Calculated properties

Q: What does r²SCAN give for a Be dopant on a Hf site (BeHf) in m-HfO2 (remark: this charge state isn't settled)?
A: The Bader charge of the Be atom in charge state +2 is 1.77 e, the Bader charge of the Be atom in charge state +1 is 1.77 e and the Bader charge of the Be atom in charge state -2 is 1.76 e.